Computed values

Within DFT-r2SCAN, CuAlSi2P4 in I-42m is found to have a net magnetization of 0.00 μB/atom.
Co4Mn9O26 in P321, No. 150 was studied in r2SCAN+U+rVV10 (remark: the magnetic order is undecided), where its net magnetization equals 0.74 μB/atom.
Within r2SCAN+rVV10, Ta8BiTe in I4mm, No. 107 is found to have a net magnetization of 0.00 μB/atom.
Within DFT-r2SCAN, Li2HgAl2S5 in Cm, No. 8 is found to have a net magnetization of 0.00 μB/atom.
Within DFT-PBEsol, Sc5Ir3 in P63/mcm, No. 193 is found to have a net magnetization of 0.00 μB/atom.
Cd2In2Se5 in R3m, No. 160 was studied in r2SCAN+rVV10, where its net magnetization equals 0.00 μB/atom.
Within r2SCAN+rVV10, Ni26Bi15S16 in Pm (remark: the magnetic order is undecided) is found to have a net magnetization of 0.01 μB/atom.
HfTa2C3 in Immm was studied in DFT-PBEsol, where its net magnetization equals 0.00 μB/atom.
Within r2SCAN+rVV10, Cs2NaTaTe4 in P-1 is found to have a net magnetization of 0.00 μB/atom.
Pd2Cd3 in Immm was studied in r2SCAN+rVV10, where its net magnetization equals 0.00 μB/atom.
Within r2SCAN+rVV10, BeSi4Te in P3m1 is found to have a net magnetization of 0.00 μB/atom.
Ba5MgSc2Mo2O15 in P63/mmc was studied in DFT-HSE06, where its net magnetization equals 0.00 μB/atom.
Ba14PbBi6In6UO42 in R-3, No. 148 was studied in r2SCANh, where its net magnetization equals 0.00 μB/atom.
Within r2SCAN+rVV10, CaAg2Sn2Cl8 in Pnn2, No. 34 is found to have a net magnetization of 0.00 μB/atom.
TaNi4Al3 in R-3m, No. 166 was studied in DFT-r2SCAN, where its net magnetization equals 0.00 μB/atom.
Sr2SnGeS4 in Cm, No. 8 was studied in DFT-r2SCAN, where its net magnetization equals 0.00 μB/atom.